DFT results

We ran PBEsol on rutile-type SiO2 and found that its E − E_anatase is -65.95 meV per atom. When rutile TiO2 (P42/mnm) is calculated with GFN1-xTB (tight binding), the E − E_anatase is -70.06 meV per atom.